Computed values

Ca2PtGa3 [Cm] / DFT-r2SCAN / electric field gradient V_zz at Pt 13.6 ×10²¹ V/m² / asymmetry parameter of the electric field gradient at Pt 0.75